GGA-PBEsol predicts that CaIr2Al9 [P6/mmm] has a formation energy of -0.49 eV/atom. GGA-PBEsol predicts that V2Ti [P63/mmc] has a formation energy of 0.06 eV/atom. SCAN+rVV10 gives Al3GaSe2S2 [Cm] a formation energy of -0.82 eV/atom. r²SCAN predicts that Pb4CaTe2Se3 [Cm] has a formation energy of -0.89 eV/atom. MS0 gives Rb2MnI6 [Fm-3m] a formation energy of -1.08 eV/atom. vdW-DF-C09 gives NiZrSi [I4/mmm] (remark: doubtful: it includes the strain energy of another functional's geometry) a formation energy of -0.89 eV/atom. GGA-PBEsol predicts that SrBi2TiO6 [R3] has a formation energy of -2.14 eV/atom. HSE06 gives LaGa3Al [I4mm] (remark: doubtful: it includes the strain energy of another functional's geometry) a formation energy of -0.52 eV/atom. WC gives Co3MoGe4 [R3] (remark: doubtful: it includes the strain energy of another functional's geometry) a formation energy of -0.11 eV/atom. PET-OMAD-S (machine-learned potential) predicts that AgAuZr2 [P4mm] has a formation energy of -0.36 eV/atom. GGA-PBEsol predicts that Ta2Ti4C5 [C2/m] has a formation energy of -0.91 eV/atom. HSE06 gives BiInMnZr6 [P-6] (remark: doubtful: it includes the strain energy of another functional's geometry) a formation energy of -0.08 eV/atom. optB88-vdW gives HgZnCd4S6 [Cm] a formation energy of -0.76 eV/atom. r²SCAN gives Al3Ti6C2N [P6322] a formation energy of -1.00 eV/atom. OFR2 gives Al4Ir2Cu [P4/mmm] (remark: doubtful: it includes the strain energy of another functional's geometry) a formation energy of -0.60 eV/atom. r²SCAN predicts that Cs2Rb2AgAuP2 [C2] has a formation energy of -0.49 eV/atom. HSE06 predicts that BaSrRhO3 [C2/m] (remark: doubtful: it includes the strain energy of another functional's geometry) has a formation energy of -2.05 eV/atom. PET-OMat-S (machine-learned potential) gives CuPt2Co4 [R-3m] a formation energy of 0.06 eV/atom. GGA-PBEsol gives Al12Sc3ZrHf4 [P1] a formation energy of -0.43 eV/atom. GGA-PBEsol predicts that ordered Cd0.5Hg0.5S0.5Se0.5 [Cm] has a formation energy of -0.37 eV/atom. SCAN gives SiGe3S4 [C2] (remark: doubtful: it includes the strain energy of another functional's geometry) a formation energy of -0.32 eV/atom. PET-OMAD-S (machine-learned potential) predicts that ordered YAuSi0.25Ge0.75 [Cm] has a formation energy of -0.91 eV/atom. LDA gives NbLiSe3 [R-3] (remark: doubtful: it includes the strain energy of another functional's geometry) a formation energy of -0.80 eV/atom. rev-vdW-DF2 gives AlRh2Sc3 [P4/mmm] (remark: doubtful: it includes the strain energy of another functional's geometry) a formation energy of -0.87 eV/atom.